Simulation summary

1. La3YZr4O14 (space group R-3m): SevenNet-0+D3(BJ) (machine-learned potential) (remark: doubtful: the cell and its end members may not have kept one structure) ΔH_mix relative to La₂Zr₂O₇ (Fd3̄m) and Y₂Zr₂O₇ (Fd3̄m) 2.914 meV atom⁻¹